DFT results

1. N2H4(ads) → NH2NH(ads) + H(ads) on MeCp-covered Ir(111) (1.2 MeCp/nm²), surface cell area 1.61 nm²: RPBE//rev-vdW-DF2 (remark: the clean surface's cell may differ in width) energy of the transition state less that on the clean surface, both relative to the gas 0.29 eV
2. the reaction Cu(acac)2* → Cu(acac)* + acac* on Al-terminated θ-CuAl2(001) precovered with 21.9 Cu per nm², 1.83 nm² cell, acac: acetylacetonate: optB88-vdW//rev-vdW-DF2 (remark: the same calculation in rev-vdW-DF2 missed its lab check on clean surfaces' barriers; the barrier may be far too high, as the path may not begin at the reactant's lowest pose; the surface itself rearranges; counts from the reactant's rearranged layer; the layer is metastable; the clean surface's value is doubtful; it binds differently on the clean surface) energy of the transition state less that on the clean surface, both relative to the gas 1.19 eV